Simulation summary

Task: estimate the DFT (r2SCAN) result for BaPdInSn2 in I4mm.
Answer: volume 27.3 Å³/atom

Task: estimate the DFT (LDA) result for Ca$_\text{Sn}$ in A15 triniobium tin in Pm-3n (on 1 of 8 sublattice sites) (remark: doubtful: it includes the strain energy of another functional's geometry).
Answer: substitutional energy 3.27 eV